Calculated properties

Q: What does DFT-HSE06 give for the (010) surface of Sr2MgPt2Sn3 (space group Cm) (8.8 Å film)?
A: The calculated band gap Eg is 0.00 eV.

Q: What does DFT-HSE06 give for ordered Ti₄Al₂.₅Ga₀.₅ (space group Immm)?
A: The calculated band gap Eg is 0.00 eV.